Simulation summary

formula; case; theory; remark; activation barrier (from the adsorbed state) [eV]; transition-state energy (relative to the separated reactants) [eV]; reverse barrier (from the adsorbed products) [eV]; overall barrier (largest rise from any state to a later one, desorption included) [eV]
OH-terminated α-cristobalite SiO₂(101) with 4.9 OH nm⁻² as single silanols; "reaction O-Ti(OEt)3* + H → O-Ti(OEt)2* + EtOH (ligand's removal by a hydrogen atom; following O-H* + Ti(OEt)4 → O-Ti(OEt)3* + EtOH; the grafted Ti is bonded to one O of the surface), simulation cell of area 1.63 nm²"; rev-vdW-DF2//r2SCAN+rVV10; not checked against measurements; 0.10; 0.00; 0.83; 0.67